First-principles data

With PET-OMat-S (machine-learned potential), we obtain for ordered MgS0.25Se0.5Te0.25 in Aem2 a volume per atom of 27.6 Å³/atom. With PBEsol, we obtain for ordered Mg0.5Zn0.5PbTe2 in Pmm2 a wavenumber of the lowest-lying optical phonon at the Brillouin zone centre (negative if imaginary) of 17.13 cm-1. Calculations on Ce2GeCl2 in P-3m1 (at 6 GPa) with PBEsol+SOC yield a total magnetic moment per atom of 0.33 Bohr magnetons per atom. With WC, we obtain for In5Br4I in C2/m (+1.2% shear strain between [001] and [010]) a computed VBM–CBM gap of 0.92 eV.